crystal  theory  remark  shortest bond from adsorbate Ru to surface Al [Å]  shortest bond from adsorbate Ru to surface Ru [Å]  shortest bond from adsorbate H to surface Al [Å]  Ru-P bond length within the adsorbate [Å]  longest F-P bond length within the adsorbate [Å]  Ru-H bond length within the adsorbate [Å]
RuH2(PF3)2 adsorbed on Al-terminated RuAl(100)  rev-vdW-DF2  some starts fell apart, so it may be short-lived  2.66  3.08  1.82  2.19  1.60  1.72